[N12-SX] MnFeS2 in P-4m2 (remark: doubtful): net spin moment = 0.2 μB/atom
[PBEsol] MnGa2Sn6 in P-62m (remark: not the ground state): net spin moment = 0.3 μB/atom
[r2SCAN] tetragonal RbVSe₂ in I4̄m2: net spin moment = 0.5 μB/atom
[WC] tetragonal Ni₂AuSi in P4/mmm, in the Ni₂AuGa lattice (remark: doubtful): net spin moment = 0.0 μB/atom
[r2SCAN] V3MoS5Se3 in P3m1: net spin moment = 0.2 μB/atom
[LDA] tetragonal IrCo₂Al₂Ga in I4/mmm: net spin moment = 0.0 μB/atom
[r2SCAN+rVV10] cubic Ba₂FeTaO₆ in Fm3̄m, in the Ba₂AlTaO₆ lattice: net spin moment = 0.5 μB/atom
[PBEsol] rhombohedral V₂CoC in R3m: net spin moment = 0.1 μB/atom
[BLYP] cubic CoMn₇ in Fm3̄m (remark: doubtful): net spin moment = 0.0 μB/atom
[r2SCAN+D3(BJ)] trigonal V₂ZrS₅Te in P3m1: net spin moment = 0.2 μB/atom
[TPSS] cubic Zr₂VMo in Fm3̄m (remark: not the ground state): net spin moment = 0.7 μB/atom
[AM05] trigonal InMnGaF₆ in P312: net spin moment = 0.6 μB/atom
[HSE06] orthorhombic Ni₅As in Cmmm: net spin moment = 0.7 μB/atom
[r2SCAN] trigonal Ir₂Ni in P3̄m1, under uniaxial strain of +1% in the [112̄0] direction: net spin moment = 0.2 μB/atom
[PBEsol] ErMo5 in P4/mmm: net spin moment = 0.4 μB/atom
[r2SCAN] BaSrCaFeO5 in Imm2, at 8 GPa (remark: doubtful: the cell isn't fully relaxed): net spin moment = 0.4 μB/atom
[r2SCAN] cubic Gd₃GaO in Pm3̄m, under uniaxial strain of -2.4% in the [001] direction (remark: not the ground state): net spin moment = 4.4 μB/atom
[HSEsol] tetragonal CrP in I4₁md, in the VP lattice: net spin moment = 0.7 μB/atom
[PBEsol] Sc2ZrTiAu8 in I4/mmm: net spin moment = 0.0 μB/atom
[r2SCAN] La3MnN in P4/mmm (remark: doubtful): net spin moment = 0.7 μB/atom
[HSE03] tetragonal Y₄Ti₄Ga₃Ge in I4mm (remark: doubtful): net spin moment = 0.3 μB/atom
[HSE06] monoclinic LiLu₂RuO₆ in P2₁/c, under uniaxial strain of -1.6% in the [010] direction: net spin moment = 0.3 μB/atom
[HSE06] L12 TiCo₃ (remark: doubtful): net spin moment = 0.7 μB/atom
[PBEsol] cubic MnGa in P2₁3, pressure: 5 GPa: net spin moment = 0.9 μB/atom